{"formula": "Nb3Ga2", "sg": "P4/mbm", "xc": "LDA", "calculated bandgap [eV]": 0.00}